Simulation summary

1. AgBi3S5 (No. 12), -1.5% biaxial strain in the (100) plane: r²SCAN average electron effective mass 0.34 m0